Compound & Space group & System & Method & Remark & Result & experimental value \\
\hline
Hf2TiC2N & P3m1 & - & PET-MAD-S 1.6 (machine-learned potential) & - & ΔE$_f$ -1.42 eV per atom & - \\
monoclinic ScBN$_2$ & Cm & +1.6% (100) biaxial strain & PBE & - & computed band gap E$_g$ 0.50 eV & - \\
Fe3GaN & Pm-3m & - & PBE & doubtful: a missing or small moment may come from starting with too little spin, or none & electronic density of states near the Fermi level (within about 0.2 eV) 1.079 states/eV per atom & - \\
rhombohedral InGaO$_3$ & R32 & - & LDA & - & computed band gap E$_g$ 1.21 eV & InGaO3 (β-Ga2O3 type, C2/m): band gap 3.3 eV (approximate) \\
HfTi3N4 & Pm-3m & - & PET-OMAD-S (machine-learned potential) & - & G$_H$ 154.4 GPa; polycrystalline Young's modulus (Hill) 383.4 GPa; elastic stiffness c11 560.6 GPa; elastic stiffness c12 90.15 GPa; elastic stiffness c44 115.8 GPa & - \\
monoclinic ordered CaBr$_{1.5}$Cl$_{0.5}$ & Pm & +1.2% strain applied along the [001] axis & PBEsol & - & cell volume per atom 30.8 Å3/atom & - \\
SnO & Pmn21 & +1% biaxial strain in the (010) plane & MACE-MPA-0+D3(BJ) (machine-learned potential) & - & strain energy E$_s$ 0.654 meV/atom; avg. in-plane stress (+ = tension) 0.515 GPa & - \\
orthorhombic ordered In$_{0.25}$Ga$_{0.75}$P & Amm2 & - & PBE+D3 & - & computed E$_g$ (direct) 0.914 eV & - \\
Hf2ZrS3Se3 & P3m1 & -1.5% biaxial strain in the (0001) plane & r2SCAN+D3(BJ) & - & computed E$_g$ (direct) 1.254 eV & - \\
rhombohedral ordered Ge$_{0.25}$Si$_{0.75}$ & R3m & +1.5% (0001) biaxial strain & LDA & - & lowest optical phonon frequency at Γ (imaginary shown as negative) 95.17 cm^-1 & - \\
orthorhombic Sr$_2$OI$_2$ & Ibam & - & HSE06@PBE & - & computed E$_g$ (direct) 4.396 eV & - \\
orthorhombic ordered Sn$_{0.5}$Ge$_{0.5}$O$_2$ & Cmmm & +3% [001] uniaxial strain, lateral dimensions fixed & LDA & - & strain energy E$_s$ 12.39 meV/atom; σ (uniaxial, tension positive) 12.58 GPa & - \\
CdSiCS & P3m1 & -1.5% uniaxial strain along [0001] & PBEsol & without LO-TO splitting & highest optical phonon frequency at Γ 644 cm^-1 & - \\
SnSi3O8 & C2 & -1% biaxial strain in the (001) plane & PBE & - & a-axis length 7.260 Å; b lattice parameter 7.230 Å; cell length c 7.352 Å; theoretical density 2.848 g/cm^3; nearest-neighbor distance averaged over all atoms 1.657 Å; min. Si–1NN distance 1.623 Å & - \\
rhombohedral potassium niobate & - & -1.6% strain applied along the [11$\bar{2}$0] axis & PBE & - & strain energy E$_s$ 1.038 meV/atom; σ (uniaxial, tension positive) -1.683 GPa & - \\
cubic ordered Mg$_{0.75}$Zn$_{0.25}$O & Pm$\bar{3}$m & - & SevenNet-l3i5 (machine-learned potential) & - & cell volume per atom 9.8 Å3/atom & - \\
tetragonal ordered W$_{0.5}$Mo$_{0.5}$O$_3$ & P4cc & -1% (110) biaxial strain & PBEsol & - & cell volume per atom 13.1 Å3/atom & - \\
orthorhombic TiBrCl & Fddd & - & LDA & doubtful: it includes the strain energy of another functional's geometry & ΔE$_f$ -1.31 eV per atom & - \\
monoclinic PdPtNi$_2$O$_4$ & C2/m & -1.2% (100) biaxial strain & MACE-MPA-0 (machine-learned potential) & - & strain energy E$_s$ 2.200 meV/atom; avg. in-plane stress (+ = tension) -2.735 GPa & - \\
monoclinic CoPtNi$_2$Si$_4$ & Pm & - & BLYP & - & cell volume per atom 13.7 Å3/atom & - \\
tetragonal HfSnO$_4$ & P$\bar{4}$m2 & - & PBE & - & computed E$_g$ (direct) 2.145 eV & - \\
half-Heusler ZrPdSn & - & -0.75% (111) biaxial strain & HSE06 & - & computed E$_g$ (direct) 1.385 eV & - \\
Ca2In3As3 & P4mm & +1% uniaxial strain along [110] & PBEsol & - & electronic density of states near the Fermi level (within about 0.2 eV) 0.284 states/eV per atom; strain energy E$_s$ 0.399 meV/atom; σ (uniaxial, tension positive) 0.587 GPa & - \\
trigonal ordered AgGaSe$_{1.5}$Te$_{0.5}$ & P3m1 & - & LDA & doubtful: it includes the strain energy of another functional's geometry & ΔE$_f$ 0.02 eV per atom & - \\
tetragonal ordered Sr$_{0.5}$Ca$_{0.5}$TiO$_3$ & I$\bar{4}$2m & - & r2SCAN & without LO-TO splitting & highest optical phonon frequency at Γ 830 cm^-1 & - \\
cubic perovskite SrIrO3 & Pm-3m & - & vdW-DF-C09 & - & electronic density of states near the Fermi level (within about 0.2 eV) 0.856 states/eV per atom & - \\
rhombohedral TiMoN$_2$ & R$\bar{3}$m & - & r2SCAN & - & ΔE$_f$ -1.09 eV per atom & - \\
rhombohedral gallium phosphide & R$\bar{3}$m & under an applied pressure of 12 GPa & GLLB-SC & - & electron effective mass 0.28 m_e & GaP (zincblende, F-43m) at ambient pressure: electron mass 0.35 m_e \\
trigonal YIn$_2$N$_3$ & P$\bar{3}$m1 & - & WC & - & ΔE$_f$ -0.71 eV per atom & - \\
trigonal GeSSe & P3m1 & - & rev-vdW-DF2 & - & cell volume per atom 21.4 Å3/atom & - \\
SrGe2SiS5 & Cm & - & PET-OMat-S (machine-learned potential) & - & lowest optical phonon frequency at Γ (imaginary shown as negative) -286.8 cm^-1 & - \\
tetragonal ordered Hf$_{0.5}$Zr$_{0.25}$Ti$_{0.25}$O$_2$ & I$\bar{4}$2m & +3% (001) biaxial strain, out-of-plane dimension fixed & PBE & - & computed E$_g$ (direct) 3.215 eV & - \\